Calculated properties

With LDA, we obtain for MnFe3Pb4 in R3, #146 an average DOS within approximately ±0.2 eV of the Fermi level of 0.903 states/eV per atom, a spin polarization ratio near the Fermi energy of -54.20 % and a largest local magnetic moment (spin contribution) of 3.359 μ_B.
Calculations on RbSmO2 in R-3m, #166 (uniaxial strain ε = +1.5% along [0001]) with vdW-DF2 yield an average DOS within approximately ±0.2 eV of the Fermi level of 1.210 states/eV per atom, an avg. Fermi velocity vF of 0.416 10⁵ m/s, a spin polarization ratio near the Fermi energy of 100 % and a largest local magnetic moment (spin contribution) of 4.963 μ_B.
With MS-B86bl, we obtain for TiCoNi in I4mm, #107 (at p = 7.5 GPa) an average DOS within approximately ±0.2 eV of the Fermi level of 0.554 states/eV per atom, an avg. Fermi velocity vF of 2.616 10⁵ m/s, a spin polarization ratio near the Fermi energy of 17.52 % and a largest local magnetic moment (spin contribution) of 1.226 μ_B.
With vdW-DF-C09, we obtain for Pt8Al in I4/mmm, #139 (uniaxial strain ε = -3% along [001]) an average DOS within approximately ±0.2 eV of the Fermi level of 0.919 states/eV per atom, an E_strain of 5.324 meV/atom and a σ_uniaxial (tensile > 0) of -3.445 GPa.
Calculations on IrNiZn6 in Pmm2, #25 with LDA yield an average DOS within approximately ±0.2 eV of the Fermi level of 0.338 states/eV per atom.
With PBEsol, we obtain for Mo3Sb in Pm-3n, #223 (+1% equibiaxial strain in (001)) an average DOS within approximately ±0.2 eV of the Fermi level of 0.706 states/eV per atom, an E_strain of 4.307 meV/atom and a mean in-plane normal stress in the tension-positive convention of 4.371 GPa.
With PBEsol, we obtain for Hf2Ti2C3 in C2/m, #12 an average DOS within approximately ±0.2 eV of the Fermi level of 0.378 states/eV per atom.
With PBEsol, we obtain for TiMo2Si2C5 in P3m1, #156 an average DOS within approximately ±0.2 eV of the Fermi level of 0.433 states/eV per atom.
With rVV10, we obtain for NpH2 (neptunium dihydride) in Fm-3m, #225 (+0.8% equibiaxial strain in (001)) (remark: not the ground state) an average DOS within approximately ±0.2 eV of the Fermi level of 1.264 states/eV per atom, an avg. Fermi velocity vF of 1.413 10⁵ m/s, a spin polarization ratio near the Fermi energy of 70.35 %, a largest local magnetic moment (spin contribution) of 3.083 μ_B, an E_strain of 0.432 meV/atom and a mean in-plane normal stress in the tension-positive convention of 0.616 GPa.
Calculations on La2Zn5Ga3 in P-4m2, #115 with SOGGA (remark: doubtful) yield an average DOS within approximately ±0.2 eV of the Fermi level of 0.358 states/eV per atom.
Calculations on Ni6InSb in P4/mmm, #123 with HSE12s yield an average DOS within approximately ±0.2 eV of the Fermi level of 0.387 states/eV per atom.
Calculations on IrCuAl in Imma with LDA yield an average DOS within approximately ±0.2 eV of the Fermi level of 0.540 states/eV per atom.
Calculations on CaMgCo4 in F-43m, #216 (+1.5% strain along the [001] axis, no transverse cell relaxation) with N12 yield an average DOS within approximately ±0.2 eV of the Fermi level of 1.371 states/eV per atom, a spin polarization ratio near the Fermi energy of -69.65 % and a largest local magnetic moment (spin contribution) of 1.387 μ_B.
With PBEsol, we obtain for rhombohedral divanadium trioxide an average DOS within approximately ±0.2 eV of the Fermi level of 0.304 states/eV per atom, a spin polarization ratio near the Fermi energy of 23.09 % and a largest local magnetic moment (spin contribution) of 1.018 μ_B. Experiment gives it an ordered moment of 1.2 μB (for V).
With r²SCAN, we obtain for In3GaNAs3 in R3m, #160 an average DOS within approximately ±0.2 eV of the Fermi level of 0.114 states/eV per atom.
Calculations on LuMoN2 in R-3m, #166 with r2SCAN+rVV10 yield an average DOS within approximately ±0.2 eV of the Fermi level of 0.383 states/eV per atom and an avg. Fermi velocity vF of 4.569 10⁵ m/s.